{"compound": "bixbyite In2O3", "space_group": "Ia-3", "system": "Sn on In's site next to Zn on In's site, charge +1, spin 1/2, on the In site with 6 O at a mean 2.19 Å and the In site with 6 O at a mean 2.19 Å, about C1 symmetry, nucleus: In with 6 O at 2.12 to 2.29 Å, 4.79 Å from the atom with the most spin", "method": "r2SCAN on HSE06 geometries", "remark": "a lower, rearranged state exists", "C_Q(¹¹⁵In) [MHz]": -104, "spin density integrated over the atom's Voronoi cell [electrons]": 0.000}